Simulation summary

formula	space group	method	largest Pockels coefficient [pm/V]	largest n3r [pm/V]	largest n3r over the permittivity along the field [pm/V]
Sc2Zr5O13	#146	r²SCAN	0.89	9.59	0.28